Computed values

Compound & Symmetry & Theory & La 5d electron count per atom (filled states) & Occupied La 5d band centre relative to EF [eV] & La 4f electron count per atom (filled states) & Occupied La 4f band centre relative to EF [eV] & Ir 5d electron count per atom (filled states) & Occupied Ir 5d band centre relative to EF [eV] \\
\hline
rhombohedral La2IrCl & R-3m & r2SCAN+rVV10 & 2.0 & -2.57 & 0.2 & -2.62 & 8.0 & -2.89 \\